Calculated properties

Crystal, Symmetry, System, Theory, Electron affinity [eV]
ordered Sc₀.₅In₀.₅N, "P3m1, no. 156", "(11-20) surface plane, 7.1 Å slab", PBEsol, 3.3
RbPb₂AsBr₂, "P-6m2, no. 187", "(11-20) surface plane, 6.4 Å slab", r2SCAN+rVV10, 3.8